Calculated properties

## MgMnTe2 (space group Pna21)
r2SCAN+rVV10 results
magnetic moment: 0.00 μB/atom

## orthorhombic Hf2Ir3LuSn3 (space group Imm2)
r2SCAN meta-GGA results
volume: 21.7 Å³/atom

## TlCr3O8 (space group C2/m)
r2SCAN+U results
calculated least direct gap: 1.94 eV

## rosiaite-type strontium metaantimonate
PBEsol, fully quasi-harmonic results
mean linear thermal expansion at 300 K in the full quasi-harmonic approximation by PBEsol: 6.2 10⁻⁶/K

## monoclinic AsGd2LiO6 (space group P21/c)
DFT (PBE) results
magnetic moment: 0.00 μB/atom

## tetragonal Ga4MnPd (space group I4/mmm)
r2SCAN meta-GGA results
formation energy: -0.23 eV/atom

## ZrTi2S6 (space group P21/m)
r2SCAN+rVV10 results
magnetic moment: 0.00 μB/atom

## CaZn7Fe2O10 (space group Cm)
r2SCAN meta-GGA results
volume: 12.4 Å³/atom

## Mg2MnZn (space group F-43m)
r2SCAN meta-GGA results
density: 4.05 g/cm³
cohesive energy: 2.02 eV/atom
states at Fermi level: 0.344 per eV per atom

## Pa2Ru3Si (space group R-3m), temperature: 1600
PET-OMat, by classical dynamics at 300 K results
linear thermal expansion at 300 K in dynamics under a universal potential: 9.3 10⁻⁶/K

## monoclinic BF3HKO (space group P21)
HSE06 hybrid DFT results
calculated least direct gap: 8.60 eV

## Na4Ba3S5 (space group R-3m)
r2SCAN+rVV10 results
calculated least direct gap: 2.99 eV

## rhombohedral B2CrFeO6 (space group R-3)
r2SCAN meta-GGA results
volume: 8.8 Å³/atom

## monoclinic ordered Ba0.5Sr0.5F2 (space group P21/m)
r2SCAN meta-GGA results
volume: 16.3 Å³/atom

## tetragonal Fe2Mn5Se8 (space group I-4m2)
r2SCAN+rVV10 results
remark: the magnetic order is undecided
magnetic moment: 1.00 μB/atom

## trigonal germanium diarsenide (space group P-3m1)
r2SCAN meta-GGA results
formation energy: 0.19 eV/atom

## cubic NbRe (space group Fd-3m)
r2SCAN meta-GGA results
volume: 16.1 Å³/atom

## rhombohedral NbPSe3 (space group R-3)
r2SCAN+rVV10 results
density: 5.42 g/cm³
energy above competing phases: 255 meV/atom
cohesive energy: 4.07 eV/atom

## α-As2BaZn2
r2SCAN+rVV10 results
bulk modulus: 62 GPa

## NaCrVF6 (space group Pc)
r2SCAN meta-GGA results
magnetic moment: 0.00 μB/atom

## NiSeS (space group Pmn21)
r2SCAN meta-GGA results
magnetic moment: 0.00 μB/atom

## trigonal AsO6PdV (space group P312)
r2SCAN+U results
formation energy: -1.48 eV/atom

## Cu2S (space group P-3m1)
r2SCAN+rVV10 results
formation energy: -0.13 eV/atom
experiment: Cu2S (P21/c): formation enthalpy -19 kcal/mol (crystalline, from alpha sulfur)

## rhombohedral B2F2KLiO3 (space group R32)
HSE06 hybrid DFT results
calculated least direct gap: 7.89 eV